First-principles data

Task: estimate the r²SCAN result for SrSiN2 in I-42d.
Answer: calculated density 4.54 g/cm3, decomposition energy ΔEd (compound minus competing phases) 58 meV atom⁻¹ and atomization energy per atom 5.34 eV atom⁻¹

Q: What does r2SCAN+U give for iron tetrafluoride (FeF4) in P2_1/c?
A: The calculated density is 3.50 g/cm3 and the decomposition energy ΔEd (compound minus competing phases) is 29 meV atom⁻¹.

Q: What does r2SCAN+rVV10 give for zinc perrhenate (ZnRe2O8) in P-3m1?
A: The calculated density is 5.54 g/cm3, the decomposition energy ΔEd (compound minus competing phases) is -90 meV atom⁻¹ and the atomization energy per atom is 5.42 eV atom⁻¹.
In the lab, ZnRe2O8 (phase not stated) shows a density of 5.46 g/cm³.

Task: estimate the r²SCAN result for Zr3Te2S2Br4 in P2/m.
Answer: calculated density 4.41 g/cm3, decomposition energy ΔEd (compound minus competing phases) 20 meV atom⁻¹ and atomization energy per atom 4.48 eV atom⁻¹

Q: What does PBE give for arsenic trioxide (As2O3) in P2_1/c?
A: The calculated density is 3.47 g/cm3, the decomposition energy ΔEd (compound minus competing phases) is 7 meV atom⁻¹ and the atomization energy per atom is 4.25 eV atom⁻¹.
Experiment gives As2O3 (phase not stated) a density of 3870 kg/m³, or 3.87 g/cm³ and a cohesive energy of 4.16 eV per atom (heats of formation).

Q: What does PBE give for K2BaSnSe4 in I-42d?
A: The calculated density is 3.97 g/cm3 and the atomization energy per atom is 3.36 eV atom⁻¹.
Experiment gives K2BaSnSe4 (trigonal) a density of 4.142 g/cm³ (single crystal, 153 K, calculated from X-ray cell).

Q: What does PBE give for YNiBN in P4/nmm?
A: The calculated density is 6.22 g/cm3, the decomposition energy ΔEd (compound minus competing phases) is -20 meV atom⁻¹, the atomization energy per atom is 6.21 eV atom⁻¹ and the density of states at the Fermi level is 0.39 per eV per atom.

Task: estimate the r²SCAN result for RbOH in P31.
Answer: calculated density 3.68 g/cm3, decomposition energy ΔEd (compound minus competing phases) 52 meV atom⁻¹ and atomization energy per atom 3.33 eV atom⁻¹
Experiment gives RbOH (P21/m) a density of 3.203 g/cm³ (284 K).

Task: estimate the r²SCAN result for LiScTiO4 in P4_322.
Answer: calculated density 3.45 g/cm3 and atomization energy per atom 6.38 eV atom⁻¹

Q: What does r2SCAN+U give for CsCuFeF6 in C2/c?
A: The calculated density is 4.32 g/cm3 and the decomposition energy ΔEd (compound minus competing phases) is -12 meV atom⁻¹.

Q: What does PBE give for antiperovskite Fe3ZnC?
A: The calculated density is 7.61 g/cm3, the decomposition energy ΔEd (compound minus competing phases) is 14 meV atom⁻¹, the atomization energy per atom is 4.74 eV atom⁻¹ and the density of states at the Fermi level is 0.79 per eV per atom.

Task: estimate the r2SCAN+rVV10 result for Rb4SnSeCl4 in P2_1/m.
Answer: calculated density 3.33 g/cm3, decomposition energy ΔEd (compound minus competing phases) 57 meV atom⁻¹ and atomization energy per atom 3.34 eV atom⁻¹

Task: estimate the r²SCAN result for Cs2Rb2IrO4 in C2/m.
Answer: calculated density 5.57 g/cm3, decomposition energy ΔEd (compound minus competing phases) -1 meV atom⁻¹ and atomization energy per atom 3.71 eV atom⁻¹

Q: What does r²SCAN give for Mn2RhPt in Fm-3m?
A: The calculated density is 11.73 g/cm3 and the atomization energy per atom is 4.99 eV atom⁻¹.

Task: estimate the r2SCAN+rVV10 result for AgAuBr3Cl in Cc.
Answer: calculated density 6.01 g/cm3, decomposition energy ΔEd (compound minus competing phases) -2 meV atom⁻¹ and atomization energy per atom 2.49 eV atom⁻¹

Task: estimate the r2SCAN+rVV10 result for Eu3PI3 in R-3c.
Answer: calculated density 5.97 g/cm3, decomposition energy ΔEd (compound minus competing phases) 66 meV atom⁻¹ and atomization energy per atom 3.86 eV atom⁻¹